Computed values

- α-alumina, Rhᵢ, total magnetic moment 0 μB for q = +3 and 1 μB for q = +2, metastable configuration at q = +2: r²SCAN (remark: such energies were too low in their lab check) vertical luminescence energy for conduction-band electron capture, initial defect charge +3 2.65 eV, optical ionization energy (vertical) for electron detrapping from charge +2 5.65 eV, vertical emission energy for radiative hole capture at charge state +2 1.50 eV, vertical photoionization energy for hole emission from charge state +3 4.51 eV
- 4H-silicon carbide, (N_{C}–Hᵢ) defect complex, C(k) site, total magnetization 1 μ_B (q = +1) and 0 μ_B (q = 0): DD-r²SCAN (remark: one charge is never the lowest (negative U); such values missed their lab check) vertical luminescence energy for conduction-band electron capture, initial defect charge +1 2.03 eV, vertical photoionization energy for hole emission from charge state +1 1.47 eV
- monoclinic zirconia [P2₁/c], V_{O}, 4-coordinate O site, mean O–Zr bond length 2.21 Å, spin-only moments 1 μB (charge +1) and 0 μB (charge 0), charge +1 in a higher-lying local minimum: r²SCAN (remark: such energies were too low in their lab check) vertical luminescence energy for conduction-band electron capture, initial defect charge +1 0.41 eV, optical ionization energy (vertical) for electron detrapping from charge 0 2.05 eV
- β-gallium oxide [C2/m], Te_{O}, 3-coordinate O site, mean O–Ga bond length 1.91 Å, spin-only moments 0 μB (charge +6) and 1 μB (charge +5), charge +6 in a higher-lying local minimum: DD-r²SCAN (remark: it has rearranged away from the named sites; the same atoms are lower as another defect; one charge is never the lowest (negative U); an unsure charge correction; the host also self-traps holes; such values missed their lab check) vertical emission energy for radiative hole capture at charge state +5 0.15 eV, vertical photoionization energy for hole emission from charge state +6 3.98 eV